dissociative electron attachment to gas-phase SiH2F yielding F⁻ and SiH2 by B2GP-PLYP-D3(BJ)//ωB97X-D3(BJ) (remark: not checked against measurements) → reaction threshold energy from thermochemistry at 0 K 2.08 eV
dissociative electron attachment to gas-phase TiO(OH)2 forming OH⁻ and TiO(OH) by ωB97M-V//ωB97X-D3(BJ) (remark: not checked against measurements) → reaction threshold energy from thermochemistry at 0 K 3.45 eV
gas-phase ion-pair formation e⁻ + BHMe2 → BHMe⁺ + CH3⁻ + e⁻ by CCSD(T)//ωB97X-D3(BJ) (remark: not checked against measurements) → reaction threshold energy from thermochemistry at 0 K 11.35 eV
SiF(g) + e⁻ → Si⁻(g) + F(g) by CCSD(T)//ωB97X-D3(BJ) (remark: not checked against measurements) → reaction threshold energy from thermochemistry at 0 K 4.64 eV
gas-phase electron-impact dissociative ionization PO2Br + e⁻ → Br⁺ + PO2 + 2e⁻ by ωB97M-V//ωB97X-D3(BJ) (remark: not checked against measurements) → reaction threshold energy from thermochemistry at 0 K 14.47 eV
the gas-phase dissociative ionization e⁻ + YH → Y⁺ + H + 2 e⁻ by ωB97M-V//ωB97X-D3(BJ) (remark: not checked against measurements; a ground state's spin is unsure; spin-contaminated) → reaction threshold energy from thermochemistry at 0 K 8.97 eV
gas-phase DI channel e⁻ + AlFBr → 2e⁻ + AlF⁺ + Br by r2SCAN-D4//ωB97X-D3(BJ) (remark: not checked against measurements) → reaction threshold energy from thermochemistry at 0 K 12.00 eV
dissociative electron attachment to gas-phase Ru(NH2)2 forming NH2⁻ and Ru(NH2) by ωB97M-V//ωB97X-D3(BJ) (remark: not checked against measurements; a ground state's spin is unsure) → reaction threshold energy from thermochemistry at 0 K 2.42 eV
the gas-phase dissociative ionization e⁻ + BrNO → NO⁺ + Br + 2 e⁻ by CCSD(T)//ωB97X-D3(BJ) (remark: not checked against measurements) → reaction threshold energy from thermochemistry at 0 K 10.30 eV
gas-phase ion-pair formation e⁻ + MoO2Cl(NEt2) → MoOCl(NEt2)⁺ + O⁻ + e⁻ by ωB97M-V//ωB97X-D3(BJ) (remark: not checked against measurements) → reaction threshold energy from thermochemistry at 0 K 12.16 eV
gas-phase dissociative ionization e⁻ + GaMe2(CH2Ph) → GaMe(CH2Ph)⁺ + CH3 + 2 e⁻ by B2GP-PLYP-D3(BJ)//ωB97X-D3(BJ) (remark: not checked against measurements) → reaction threshold energy from thermochemistry at 0 K 8.88 eV
the gas-phase dissociative electron attachment e⁻ + Ta(CH2Ph)Cl4 → TaCl4⁻ + CH2Ph by PBE0-D3(BJ)//ωB97X-D3(BJ) (remark: not checked against measurements; a ground state's spin is unsure) → reaction threshold energy from thermochemistry at 0 K 0.20 eV
gas-phase dissociative electron attachment e⁻ + Ru(OMe) → Ru⁻ + OCH3 by PBE0-D3(BJ)//ωB97X-D3(BJ) (remark: not checked against measurements; an atom's spin-orbit lowering may be too small) → reaction threshold energy from thermochemistry at 0 K 1.86 eV
gas-phase electron-impact dissociative ionization RuOCl4 + e⁻ → Cl⁺ + RuOCl3 + 2e⁻ by B2GP-PLYP-D3(BJ)//ωB97X-D3(BJ) (remark: not checked against measurements) → reaction threshold energy from thermochemistry at 0 K 14.77 eV
gas-phase dissociative electron attachment e⁻ + SiMe3(dmp) → SiMe2(dmp)⁻ + CH3, dmp: 3-dimethylaminopropyl by r2SCAN-D4//ωB97X-D3(BJ) (remark: not checked against measurements) → reaction threshold energy from thermochemistry at 0 K 2.82 eV
ion-pair production in the gas phase (e + Fe(CO)4(NH3) → NH3⁺ + Fe(CO)4⁻ + e) by B2GP-PLYP-D3(BJ)//ωB97X-D3(BJ) (remark: not checked against measurements; the double hybrid and the other functionals disagree; spin-contaminated) → reaction threshold energy from thermochemistry at 0 K 10.25 eV
the gas-phase ion-pair formation e⁻ + SiF3(NMe2) → SiF2(NMe2)⁺ + F⁻ + e⁻ by r2SCAN-D4//ωB97X-D3(BJ) (remark: not checked against measurements) → reaction threshold energy from thermochemistry at 0 K 10.73 eV
RhS(g) + e⁻ → Rh⁻(g) + S(g) by PBE0-D3(BJ)//ωB97X-D3(BJ) (remark: not checked against measurements; an atom's spin-orbit lowering may be too small) → reaction threshold energy from thermochemistry at 0 K 2.64 eV
electron-induced dipolar dissociation of gaseous MoO2ClI into I⁻ and MoO2Cl⁺ by r2SCAN-D4//ωB97X-D3(BJ) (remark: not checked against measurements) → reaction threshold energy from thermochemistry at 0 K 9.24 eV
gas-phase dissociative ionization e⁻ + TeMe(SiH3) → TeMe + SiH3⁺ + 2 e⁻ by ωB97M-V//ωB97X-D3(BJ) (remark: not checked against measurements) → reaction threshold energy from thermochemistry at 0 K 10.56 eV
gas-phase dissociative electron attachment e⁻ + SiMe(OEt)2 → SiMe(OEt) + OEt⁻ by ωB97M-V//ωB97X-D3(BJ) (remark: not checked against measurements) → reaction threshold energy from thermochemistry at 0 K 1.58 eV
gas-phase DI channel e⁻ + SiH2FBr → 2e⁻ + SiHFBr⁺ + H by B2GP-PLYP-D3(BJ)//ωB97X-D3(BJ) (remark: not checked against measurements) → reaction threshold energy from thermochemistry at 0 K 11.74 eV
gas-phase dissociative ionization e⁻ + InH2(OiPr) → InH2⁺ + OiPr + 2 e⁻ by r2SCAN-D4//ωB97X-D3(BJ) (remark: not checked against measurements) → reaction threshold energy from thermochemistry at 0 K 10.00 eV
the gas-phase dissociative electron attachment e⁻ + PtO(OH) → PtO⁻ + OH by ωB97M-V//ωB97X-D3(BJ) (remark: not checked against measurements) → reaction threshold energy from thermochemistry at 0 K 1.26 eV
ionizing electron–Si(NH2)2 collision producing Si(NH2) + NH2⁺ + 2e in the gas phase by CCSD(T)//ωB97X-D3(BJ) (remark: not checked against measurements) → reaction threshold energy from thermochemistry at 0 K 15.38 eV
ionizing electron–WCl2(NH2) collision producing WCl2 + NH2⁺ + 2e in the gas phase by PBE0-D3(BJ)//ωB97X-D3(BJ) (remark: not checked against measurements; a ground state's spin is unsure) → reaction threshold energy from thermochemistry at 0 K 15.33 eV
gas-phase ion-pair formation e⁻ + AlBr3(py) → AlBr3⁻ + pyridine⁺ + e⁻, py: pyridine by B2GP-PLYP-D3(BJ)//ωB97X-D3(BJ) (remark: not checked against measurements) → reaction threshold energy from thermochemistry at 0 K 9.40 eV
gas-phase ion-pair formation e⁻ + C6H5Br → Ph⁺ + Br⁻ + e⁻, parent molecule: bromobenzene by ωB97M-V//ωB97X-D3(BJ) (remark: not checked against measurements) → reaction threshold energy from thermochemistry at 0 K 8.32 eV
gas-phase dissociative electron attachment e⁻ + ZnEt2(OH2) → ZnEt(OH2) + C2H5⁻ by PBE0-D3(BJ)//ωB97X-D3(BJ) (remark: not checked against measurements) → reaction threshold energy from thermochemistry at 0 K 3.14 eV
the gas-phase ion-pair formation e⁻ + BCl2(StBu) → BCl(StBu)⁺ + Cl⁻ + e⁻ by r2SCAN-D4//ωB97X-D3(BJ) (remark: not checked against measurements) → reaction threshold energy from thermochemistry at 0 K 7.75 eV
gas-phase dissociative attachment (e + RuH(CO)3 → CO + RuH(CO)2⁻) by B2GP-PLYP-D3(BJ)//ωB97X-D3(BJ) (remark: not checked against measurements) → reaction threshold energy from thermochemistry at 0 K -0.50 eV
gas-phase dissociative electron attachment e⁻ + SiI(OMe) → Si(OMe) + I⁻ by CCSD(T)//ωB97X-D3(BJ) (remark: not checked against measurements) → reaction threshold energy from thermochemistry at 0 K 0.14 eV